Si–N bond-breaking reaction of SiH(OH)2-NHSiH3 (a cluster representing silicon nitride) with F⁻ and NH4⁺ in water, associative route in 1 M pre-associated etchant with 3 extra explicit solvent waters | ωB97M-V/SMD//B3LYP-D4 (remark: this method missed its lab check) | electronic energy of the product complex relative to the separated reactants -68.4 kJ/mol